DFT results

Formula  System  Theory  Remark  Solution energy (taking up bixbyite Sm2O3 and giving off monoclinic HfO2) [eV per Sm]  Change on doping in the vacuum-level step (face near the dopants minus far face) [eV]
T-phase (P42/nmc) Hf0.5Zr0.5O2 (101) film with 6 layers of metal ions and vacuum on both sides  (hkl) relative to a 3.6 Å × 3.6 Å × 5.2 Å cell, planes alternately Hf and Zr, adsorbate-free, 2 Sm on Hf sites with 1 V_O per 45 Å² cell, dopants one cation layer below the surface  PBEsol on r²SCAN+rVV10 geometries  not checked against measurements  -0.716  -1.15